Calculated properties

We ran r²SCAN+U on Tl2AgCu2F7 [I4/mmm] and found that its Cu quadrupolar coupling constant CQ (absolute value) is 151 MHz and its highest ν_NQR(Cu) is 75.3 MHz. When AgNiSe2 [P63/mmc] is calculated with r2SCAN, the ħω_p is 2.52 eV, the RMS Fermi velocity is 3.26 ×10⁵ m/s, the interconnect figure of merit ρλ is 32.6 ×10⁻¹⁶ Ω m², the ħω_p,min is 0.43 eV, the Drude plasma energy (maximum over directions) is 3.07 eV and the best-axis ρλ is 22.1 ×10⁻¹⁶ Ω m². We ran r2SCAN on WMn3Pt12 [P4/mmm] and found that its mean W Bader volume is 12.3 Å³, its mean Mn Bader volume is 9.7 Å³ and its mean Pt Bader volume is 16.6 Å³. When CuMn2O6 [P-31m] is calculated with HSE06, the computed energy band gap is 1.2 eV. We ran r2SCAN on VPt12Zn3 [P4/mmm] and found that its density of states at the Fermi level with spin-orbit coupling is 0.85 per eV per atom and its binding energy per atom relative to free atoms (SOC included) is 4.83 eV/atom. When SrB2O4 [Pbcn] is calculated with r2SCAN, the mean Sr Bader volume is 16.7 Å³, the mean B Bader volume is 1.6 Å³ and the mean O Bader volume is 16.5 Å³. We ran r2SCAN on Mg2TaNi3Sb3 [Cc] and found that its energy separation ΔE to the next valence band is 0.00 eV. When KLiLa2Br8 [P2/m] is calculated with r²SCAN+rVV10, the volume is 35 Å³/atom. We ran r2SCAN on Sr4AlIrO8 [P21/c] and found that its μ_Ir is 0.81 μB. When TlCrH2Cl8 [P-1] is calculated with r²SCAN+U+rVV10, the volume is 23 Å³/atom. We ran r2SCAN on Y5Zr4 [I4/mmm] and found that its K0 is 53 GPa. When CuMgMn4O8 [P1] is calculated with r²SCAN+U, the stiffness coefficient c24 is 1.7 GPa, the stiffness coefficient c25 is -4.6 GPa, the stiffness coefficient c26 is -2.0 GPa, the stiffness coefficient c34 is 5.5 GPa, the stiffness coefficient c35 is 5.2 GPa and the stiffness coefficient c36 is -1.3 GPa. When Nb7Te6 [P-1] is calculated with r2SCAN, the density of states at the Fermi energy is 0.44 per eV per atom. We ran r²SCAN shifted to the HSE06 gap on Ce3GeO8 [I-42m] and found that its refractive index in the long-wavelength limit is 2.30, its ε∞ is 5.28, its refractive index at 589 nm is 2.43, its long-wavelength Δn is 0.012, its optical anisotropy Δn (589 nm) is 0.021 and its Abbe number Vd is 11. We ran r²SCAN+rVV10 on SbH3SO4F6 [P-1] and found that its number of electrons in occupied 5s states per Sb atom is 0.6, its band center ε_5s − E_VBM of occupied Sb states is -7.37 eV, its number of electrons in occupied 5p states per Sb atom is 0.8, its band center ε_5p − E_VBM of occupied Sb states is -4.17 eV, its number of electrons in occupied 1s states per H atom is 0.4 and its band center ε_1s − E_VBM of occupied H states is -7.96 eV. We ran r2SCAN on Y5Sn2Si2 [Cmce] and found that its ħω_p is 2.32 eV, its RMS Fermi velocity is 3.80 ×10⁵ m/s, its interconnect figure of merit ρλ is 36.1 ×10⁻¹⁶ Ω m², its ħω_p,min is 1.48 eV, its Drude plasma energy (maximum over directions) is 2.80 eV and its best-axis ρλ is 25.8 ×10⁻¹⁶ Ω m². We ran r²SCAN shifted to the HSE06 gap on Ag2Cd(CO3)2 [R-3] and found that its ordinary refractive index at 589 nm is 1.92 and its refractive index n in the crystallographic c direction at λ = 589 nm is 1.71. When Cs3Li2PuBr9 [P-3m1] is calculated with r²SCAN+U, the formation enthalpy is -1.9 eV/atom. When Mn3Fe2Ge3 [P63/mcm] is calculated with r2SCAN, the Fe–Fe nearest-neighbor distance is 2.45 Å and the first-neighbor distance r(Mn–Ge) is 2.47 Å. When W2N3 [P63/mmc] is calculated with r²SCAN+rVV10, the unscreened intraband plasma energy is 3.82 eV, the lowest bare plasma energy over all polarisations is 2.13 eV, the energy of the lowest-lying plasmon is 16.09 eV, the fraction of incident sunlight absorbed by an opaque specimen is 63 %, the daylight transmittance of a 10 nm film is 46 % and the width of the hyperbolic region is 0.00 eV. When W3Pt11 [Amm2] is calculated with r2SCAN, the ε2 at 0.5 eV excluding the intraband (Drude) term is 94, the ε2 at 0.75 eV excluding the intraband (Drude) term is 58, the ε2 at 1 eV excluding the intraband (Drude) term is 48, the ε2 at 1.25 eV excluding the intraband (Drude) term is 42, the ε2 at 1.5 eV excluding the intraband (Drude) term is 41 and the ε2 at 2 eV excluding the intraband (Drude) term is 38. We ran r2SCAN on PdTiTeO6 [P-31c] and found that its mean Pd Bader volume is 14.8 Å³, its mean Ti Bader volume is 6.9 Å³, its mean Te Bader volume is 8.5 Å³ and its mean O Bader volume is 12.6 Å³. When MnFePt4Ga2 [P4/mmm] is calculated with r2SCAN, the volume is 14 Å³/atom. We ran r2SCAN on BaRh2BiSb [P21/m] and found that its barium 5d density of states at the Fermi energy per eV per barium atom is 0.42, its rhodium 4d density of states at the Fermi energy per eV per rhodium atom is 0.69, its bismuth 6s density of states at the Fermi energy per eV per bismuth atom is 0.039, its bismuth 6p density of states at the Fermi energy per eV per bismuth atom is 0.42, its antimony 5s density of states at the Fermi energy per eV per antimony atom is 0.041 and its antimony 5p density of states at the Fermi energy per eV per antimony atom is 0.49. When In2HfI6 [R-3] is calculated with r²SCAN+rVV10 shifted to the HSE06 gap, the ordinary refractive index at 589 nm is 2.94 and the refractive index n in the crystallographic c direction at λ = 589 nm is 2.52. We ran r²SCAN shifted to the HSE06 gap on Gd4Zr3O12 [P-1] and found that its direct-transition absorption onset at α = 1 × 10⁴ cm⁻¹ is 5.92 eV, its computed E_onset − Eg is 0.17 eV, its direct-transition absorption onset at α = 10 × 10⁴ cm⁻¹ is 6.25 eV, its absorption coefficient at 589 nm from direct transitions is 0.00 per μm and its ideal solar cell efficiency for a 0.5 μm thick absorber with direct absorption only is 0.0 %. When stannite Cu2HgSiTe4 is calculated with r²SCAN+rVV10, the band-gap shift per unit pressure is 22.2 meV/GPa, the computed derivative of the band gap with respect to ln V is -1.27 eV, the computed aV (lowest direct gap) is -2.70 eV and the bulk modulus (K) is 57.0 GPa. We ran r2SCAN on Ta3GaB2 [P63/mmc] and found that its first-neighbor distance r(Ta–B) is 2.21 Å and its first-neighbor distance r(Ta–Ga) is 2.80 Å. We ran r²SCAN+U on KPuCl5 [C2/c] and found that its magnitude of the Pu spin magnetic moment with spin-orbit coupling is 3.65 μB and its total ms (with SOC) is 3.85 μB per formula unit. We ran r²SCAN+rVV10 on PtTi2Te6 [P-31m] and found that its ħω_p is 1.55 eV, its RMS Fermi velocity is 2.36 ×10⁵ m/s, its interconnect figure of merit ρλ is 66.2 ×10⁻¹⁶ Ω m², its ħω_p,min is 0.28 eV, its Drude plasma energy (maximum over directions) is 1.89 eV and its best-axis ρλ is 45.6 ×10⁻¹⁶ Ω m². We ran r2SCAN on Mg2Ga5Al2 [P-1] and found that its Al quadrupolar coupling constant CQ (absolute value) is 2.77 MHz and its highest ν_NQR(Al) is 0.739 MHz. We ran r2SCAN on HfFeC [P-62m] and found that its ħω_p is 2.59 eV, its RMS Fermi velocity is 3.09 ×10⁵ m/s, its interconnect figure of merit ρλ is 24.4 ×10⁻¹⁶ Ω m², its ħω_p,min is 1.47 eV, its Drude plasma energy (maximum over directions) is 3.98 eV and its best-axis ρλ is 11.4 ×10⁻¹⁶ Ω m².